amorphous InGaZnO4 of low density (5.24 g/cm³), O atom (of a hydroxyl; neighbours Zn at 2.01 Å (which has 4 O), In at 2.26 Å (6 O), In at 2.29 Å (3 O); H at 0.972 Å; 0.97 Å from the defect) at interstitial H (charge -1; as a hydroxyl; nearest metals Zn at 2.4 Å, Ga at 2.6 Å, In at 2.6 Å, In at 2.7 Å and Ga at 2.9 Å) | HSE06 ΔSCF on r2SCAN geometries (remark: a learned potential made the glass; metals trap two of the electrons, and in HSE06 such forms are almost never as stable as charge +1; without the cell's charged background, about 0.2 eV higher per unit of positive charge) | ΔBE(O 1s) relative to the O mean in the defect-free film: 1.52 eV